Simulation summary

crystal & system & method & remark & ΔE_rxn for the ligand-uptake step [eV] \\
\hline
InF3(01-12) facet & reaction In* + F* + Hacnac(g) → In(acnac)* + HF(g) (acnac = 4-iminopent-2-en-2-olate) at a top In atom (originally bonded to 6 F), cell area 1.17 nm² & rev-vdW-DF2//r2SCAN+rVV10 & not checked against measurements & -0.41 \\
clean (101) surface of anatase TiO2 & reaction Ti(CF3COO)2* + CF3COOH(g) → Ti(CF3COO)3* + H* (on O) at a top Ti atom (originally bonded to 5 O), cell area 1.55 nm² & RPBE//r2SCAN+rVV10 & not checked against measurements; a state may be metastable & 0.35 \\
CuCl2(001) & reaction Cu* + dmpe(g) → Cu(dmpe)* (dmpe = 1,2-bis(dimethylphosphino)ethane) at a top Cu atom (originally bonded to 4 Cl), 1.67 nm² cell & RPBE//r2SCAN+rVV10 & not checked against measurements; a lower magnetic state may exist; a state may be metastable; its electronic state is in doubt & -0.51 \\
amorphous HfOF2 model & reaction Hf* + NH3(g) → Hf(NH3)* at a top Hf atom (originally bonded to 6 F), cell area 1.39 nm² & ωB97M-V//r2SCAN+rVV10 & not checked against measurements; a state may be metastable; one site of one small amorphous model & -1.41 \\
SnF4(001) facet & reaction SnBr3* + F* + SiBr4(g) → SnBr4* + SiFBr3(g) at a top Sn atom (originally bonded to 6 F), cell area 1.65 nm² & r2SCAN+rVV10 & not checked against measurements; a state may be metastable & -0.49 \\
BaF2(111) facet & reaction Ba(C2H5)* + F* + C2H6(g) → Ba(C2H5)2* + HF(g) at a top Ba atom (originally bonded to 7 F), cell area 1.48 nm² & r2SCAN+rVV10 & not checked against measurements & 3.24 \\
β-ZrF4(100) surface & reaction Zr(acnac)2* + F* + Hacnac(g) → Zr(acnac)3* + HF(g) (acnac = 4-iminopent-2-en-2-olate) at a top Zr atom (originally bonded to 6 F), cell area 1.54 nm² & HSE06-D3(BJ)//r2SCAN+rVV10 & not checked against measurements; a state may be metastable; crowded by its periodic images & 1.19 \\
α-PdCl2(110) slab & reaction Pd(CH3CN)* + CH3CN(g) → Pd(CH3CN)2* at a top Pd atom (originally bonded to 4 Cl), cell area 1.55 nm² & HSE06-D3(BJ)//r2SCAN+rVV10 & not checked against measurements; a state may be metastable & -0.57 \\
SrF2(111) facet & reaction Sr(HCOO)* + F* + HCOOH(g) → Sr(HCOO)2* + HF(g) at a top Sr atom (originally bonded to 7 F), cell area 1.29 nm² & ωB97M-V//r2SCAN+rVV10 & not checked against measurements & 0.11 \\
sixfold-coordinated site on ScF3(100) & reaction Sc(py)* + pyridine(g) → Sc(py)2* (py = pyridine) at a top Sc atom (originally bonded to 6 F), cell area 1.62 nm² & RPBE//r2SCAN+rVV10 & not checked against measurements; a state may be metastable & 0.11 \\
bare α-Fe2O3(01-12) & reaction Fe(OCH3)2* + CH3OH(g) → Fe(OCH3)3* + H* (on O) at a top Fe atom (originally bonded to 5 O), 1.35 nm² cell & HSE06-D3(BJ)//r2SCAN+rVV10 & not checked against measurements & -1.49 \\
ZrO2(-111) (monoclinic, fluorinated surface, 18.0 F/nm²) & reaction Zr(C2H5)* + F* + Zn(C2H5)2(g) → Zr(C2H5)2* + ZnF(C2H5)(g) at a top Zr atom (originally bonded to 6 F; already out on the surface, 6.4 Å from its lattice site), on a reconstructed surface, cell area 1.33 nm² & ωB97M-V//r2SCAN+rVV10 & not checked against measurements; includes a rearrangement of the surface; the surface has many rebuilt forms, and lower ones may exist; the surface is metastable, as it has a lower form & 1.33 \\